First-principles data

1. Si(001)-2x1:Cl containing one P atom in the subsurface position right below the reaction site, reaction SiH4(g) + Cl* → H* + SiH3Cl(g) (exchange with a surface group; the two bonds swap partners) at a surface Si atom, periodic surface cell, 2.36 nm²: r²SCAN+rVV10 (remark: not checked against measurements; includes a rearrangement after desorption) desorption energy of the gaseous product -0.20 eV
2. short-circuited TiN(111)/Hf<sub>0.5</sub>Zr<sub>0.5</sub>O<sub>2</sub>(001)/TiN(111) capacitor with a polar Pca2_1 film and Ti-terminated electrodes, 8 cation planes thick, ordered alloy, rock-salt TiN strained to fit the film, abrupt single-domain model, polarization counted from cubic fluorite, with 1/6 O removed for each outermost cation at its top interface, polarized away from the top interface: LDA on r²SCAN+rVV10 geometries (remark: not checked against measurements; the film became distorted at an interface) out-of-plane electric field in the film (negative if it opposes the polarization) -1.3 MV/cm
3. KAu4Sn6 (space group Fddd), r2SCAN structure, axes a < b < c: LAK + Boltzmann transport with a constant mean free path (remark: not checked against measurements) transverse orbital magnetoresistance Δρ/ρ (averaged over three axes, with field times mean free path at 100 T nm) 7.4 %, transverse orbital magnetoresistance Δρ/ρ (averaged over three axes, with field times mean free path at 1000 T nm) 130 %, longitudinal orbital magnetoresistance Δρ/ρ (averaged over three axes, with field times mean free path at 100 T nm) 3.7 %, longitudinal orbital magnetoresistance Δρ/ρ (averaged over three axes, with field times mean free path at 1000 T nm) 34 %
4. TaCl<sub>5</sub> on the Si(100)-(2×1):Cl surface, one Cl on every dimer atom, undissociated, 0.85 molecules/nm²: ωB97M-V//r²SCAN+rVV10 (remark: not checked against measurements) adsorption energy (negative if bound) -0.45 eV
5. amorphous indium gallium zinc oxide with an atomic ratio of In:Ga:Zn = 4:1:1, O atom (bonded to 3 In; 3.53 Å from the defect) at an O vacancy (charge +2; the missing O was bonded to 3 In and 1 Ga; nearest metals Ga at 2.1 Å, In at 2.5 Å, In at 2.5 Å, In at 2.6 Å and Zn at 2.8 Å): r2SCAN (remark: not checked against measurements; a learned potential made the glass; without the cell's charged background, about 0.2 eV higher per unit of positive charge; with the core hole its sign may differ) initial-state O 1s binding-energy shift (relative to its element's mean in the defect-free film) 0.26 eV, initial-state O 1s binding-energy shift (relative to the same atom without the defect) 0.38 eV
6. H<sub>2</sub> on hydroxyl-covered β-Ga<sub>2</sub>O<sub>3</sub>(010), terminal OH density 5.8 nm⁻², bridging OH density 5.8 nm⁻², undissociated, 0.73 molecules/nm²: rev-vdW-DF2//r²SCAN+rVV10 (remark: not checked against measurements) adsorption energy (negative if bound) -0.08 eV
7. W (110), bare, (cyclopentadienyl)tris(dimethylamido)hafnium adsorbed on a full inhibitor layer of aniline (bound by aniline → C6H6N* + ½ H2; 2.0 per nm²), less one molecule per cell,, cell footprint 1.48 nm², gas pressure set to 10 Pa: transition-state theory on r²SCAN+rVV10 (remark: not checked against measurements; with estimated vibrations) log10 of the equilibrium fractional coverage by the intact molecule, ignoring reactions (250 °C) 0.0
8. perovskite SrTiO<sub>3</sub> with 1 Ti replaced by Hf in a supercell of 4 formula units, 0% biaxially strained (110) layer, P1 symmetry, pseudocubic setting with a ≤ b, single domain, fixed cell at 0 K: LDA (remark: the same calculation in r2SCAN+rVV10 missed its lab check; a very soft mode makes the permittivity uncertain normal to the film; for one orientation of the dopants; the cell is polar, so this may be a frozen ferroelectric's response; omits the quantum motion that keeps real SrTiO3 non-polar) mean static permittivity 129, static permittivity normal to the film 162, static permittivity along a 164, static permittivity along b 152, static permittivity along c 71.7
9. gas-phase dissociative electron attachment e⁻ + Al(C5Me5)Me2 → AlMe2 + C5Me5⁻: PBE0-D3(BJ)//ωB97X-D3(BJ) (remark: not checked against measurements) thermochemical threshold energy at 0 K 1.94 eV
10. surface reaction CH<sub>2</sub>CH(ads) + O(ads) → CH<sub>2</sub>C(ads) + OH(ads) on Ru(10-15): optB88-vdW//rev-vdW-DF2 (remark: not checked against measurements) reaction energy (each species adsorbed separately) -0.30 eV
11. vacuum-separated HfO<sub>2</sub> (010) slab containing 6 cation planes and constructed from the non-centrosymmetric orthorhombic structure (space group Pca2_1), bulk P along [001], 2 surface oxygen per face per 26 Å² cell replaced, each by 2 fluorine atoms: r²SCAN+rVV10 (remark: not checked against measurements) spacing between cation layers 1 and 2 (counted from the surface, mean of both faces) 2.542 Å, spacing between cation layers 2 and 3 (counted from the surface, mean of both faces) 2.645 Å, spacing between cation layers 3 and 4 (counted from the surface, mean of both faces) 2.374 Å
12. wurtzite aluminum nitride (space group P6<sub>3</sub>mc, no. 186), C on the Al site (CAl), most stable geometry for each charge state: HSE06 (remark: not checked against measurements) change in formation energy at a hydrostatic volume change of -1.5% (charge +1, Fermi level at the valence band top) -255 meV, change in formation energy at a hydrostatic volume change of +1.5% (charge +1, Fermi level at the valence band top) 247 meV, change in formation energy at -2% biaxial strain in the (001) plane (charge +1, Fermi level at the valence band top) -707 meV, change in formation energy at +2% biaxial strain in the (001) plane (charge +1, Fermi level at the valence band top) 662 meV, change in formation energy at -1% strain under uniaxial stress along [100] in the most favourable orientation (charge +1, Fermi level at the valence band top) -127 meV, change in formation energy at +1% strain under uniaxial stress along [100] in the most favourable orientation (charge +1, Fermi level at the valence band top) 124 meV
13. gaseous Ru(NMe2)2, name: bis(dimethylamido)ruthenium: ωB97M-V//ωB97X-D3(BJ) Ru 4d share of the orbital emptied by vertical ionization 40 %, Ru 5s share of the orbital emptied by vertical ionization 36 %, N 2p share of the orbital emptied by vertical ionization 18 %, root-mean-square radius of the orbital emptied by vertical ionization 1.7 Å
14. ferroelectric orthorhombic (Pca2_1) Hf<sub>0.5</sub>Zr<sub>0.5</sub>O<sub>2</sub>(111) sandwiched between short-circuited Cr(111) electrodes, 6 cation planes thick, ordered alloy, bcc Cr strained to fit the film, abrupt single-domain model, polarization counted from cubic fluorite, at the interface that the polarization points away from: r²SCAN+rVV10 (remark: not checked against measurements; the electrode is strained by up to 6.0%) areal density of contacts from the film's Zr to the electrode's Cr 13.3 per nm², shortest length of contacts from the film's Zr to the electrode's Cr 2.85 Å, mean length of contacts from the film's Zr to the electrode's Cr 3.18 Å
15. wurtzite-type AlN with beryllium substituted on 4.17% and silicon on 4.17% of the cation sites, stress-free, Al<sub>44</sub>Be<sub>2</sub>Si<sub>2</sub>N<sub>48</sub> SQS supercell, one configuration, monodomain: PBEsol (remark: not checked against measurements) piezoelectric constant e33 1.55 C/m², piezoelectric constant e31 -0.61 C/m², piezoelectric constant e15 -0.31 C/m², piezoelectric constant e31,f of a clamped film -1.07 C/m²
16. amorphous SiO<sub>2</sub> with 4.1 OH/nm², reaction [C2H3O2]* + Ru(EtCp)(NC4H4) → EtCp* + [C2H3O2]Ru(NC4H4) (Ru(EtCp)(NC4H4) = (ethylcyclopentadienyl)(pyrrolyl)ruthenium) at a full inhibitor layer of acetic acid (bound by AcOH + OH* → C2H3O2* + H2O; 3.4 per nm²), less one molecule per cell,, simulation cell cross-section 1.45 nm²: HSE06-D3(BJ)//r²SCAN+rVV10 (remark: not checked against measurements; from a constrained structure, not a true saddle; one patch of a glass that a learned potential made; the slab has a lower form) transition-state energy (relative to the separated reactants) 2.67 eV, activation barrier (from the adsorbed state) 3.81 eV
17. HfO<sub>2</sub> on Si(110) with an interfacial SiO<sub>2</sub> layer, Hf atom (bonded to 5 O at 1.88 to 2.10 Å; 4.0 Å into the amorphous HfO2 from the SiO2/HfO2 interface nearest the channel's lower face) in a stack: HSE06 ΔSCF (remark: atoms' shifts narrowly missed their lab check; one small model of the interface; a final state kept from drawing electrons into an empty level; the frozen core made Hf's shifts 21% too large in test molecules) core-level Hf 4f binding-energy shift (relative to the mean line inside the amorphous HfO2) -0.39 eV
18. gas-phase reaction GaCl3(C2H4) → GaCl3 + C2H4: a collision-limit estimate on ωB97M-V//PBE0-D3(BJ) (remark: not checked against measurements) log10 of an upper bound on the high-pressure rate constant in s⁻¹ (200 °C) 11.9, log10 of an upper bound on the high-pressure rate constant in s⁻¹ (300 °C) 12.7
19. bare (111)-oriented iridium surface, C atom (bonded to 2 H and C, and to Ir of the surface; one of 2 alike) of intact adsorbed C2H4, 0.98 nm⁻² coverage: RPBE ΔSCF on r²SCAN+rVV10 geometries (remark: not checked against measurements) core-level C 1s binding-energy shift (relative to C bonded to 2 H and C in gaseous C2H4, after adding the adsorbate-free surface's work function) -2.40 eV
20. polar orthorhombic (Pca21) Hf0.5Zr0.5O2 with Ta on 3.12% of the cation sites and N on 1.56% of the anion sites, stress-free, one quasi-random Zr16Hf15TaO63N cell, lowest unconstrained path found for polarization reversal in 32 formula units: LDA (remark: not checked against measurements) switching barrier 54.0 meV per formula unit
21. clean (100)-oriented TiN surface, reaction Mo(PhEt)2 → Mo(PhEt)* + PhEt* (Mo(PhEt)2 = bis(ethylbenzene)molybdenum) at a full inhibitor layer of butanethiol (bound by BuSH → C4H9S* + ½ H2; 5.6 per nm²), cell footprint 1.78 nm², gas pressure set to 10 Pa: transition-state theory on rev-vdW-DF2//r²SCAN+rVV10 (remark: not checked against measurements; a structure isn't fully relaxed; from a constrained structure, not a true saddle; its electronic state is in doubt; the inhibitors move aside, over an unknown barrier; the reference layer relaxed to a lower form; with estimated vibrations) log10 of the rate constant of the reaction from the adsorbed state in s⁻¹ (250 °C) -83.5
22. non-crystalline Ga-Zn oxide of metal composition Ga:Zn = 5:1, Zn atom (bonded to 4 O at 2.01 to 2.15 Å), non-defective cell, melt-quench realization 1: LAK on r²SCAN geometries (remark: such values missed their lab check; a learned potential made the glass; the sign means little, as η is near 1) quadrupole coupling C_Q of ⁶⁷Zn 15.7 MHz
23. TiI4 adsorbed on amorphous Al2O3 with 7.2 OH per nm², coverage 0.90 per nm², intact: RPBE-D3//r²SCAN+rVV10 (remark: not checked against measurements; partly dissociated, with a bond stretched by over 18%; one small patch, and a learned potential made the glass; the surface is metastable, as it has a lower form; a bond of the surface opens) adsorption energy (negative if bound) -1.33 eV
24. incorporated water (one molecule, as H2O or two hydroxyls) in amorphous In-Ga-Zn-O with [In]:[Ga]:[Zn] = 5:1:6, at a site beside a void where it rests at charge 0 as a whole molecule, with O bonded to Zn at 2.05 Å, Zn at 2.29 Å, Fermi level at the conduction band minimum, against water vapour: HSE06 (remark: a learned potential made the glass; not checked against measurements, and a related check on crystals missed; without dispersion; one site in one model) formation energy (charge 0) -1.07 eV